At the r2SCAN+D3(BJ)-ATM+SOC level, lanthanum on the hafnium site (LaHf) (8-fold site) in hexagonal Hf5Ge3 (P63/mcm) (1/20 substitution) shows a density of states within about 0.4 eV of the Fermi level of 0.502 states/eV per atom. According to hybrid DFT (HSE06), Al substituting for Sn in MgAg2Sn (P4/mmm) (1 in 8) has a density of states within about 0.4 eV of the Fermi level of 0.254 states/eV per atom.